Computed values

HSE06 hybrid DFT gives an N dangling bond (backed by two Si) with added H near the interface of Si3N4 on the polar faces of GaN (5.3 Å into the amorphous Si3N4 from interface 1, the Ga face, (0001), of GaN against Si3N4) (remark: one site in one model; shallow levels aren't counted; a lower structure may be missing; a form with H as a separate proton is probably lower) a lowest-energy charge state over the entire GaN bandgap of 0.00 e.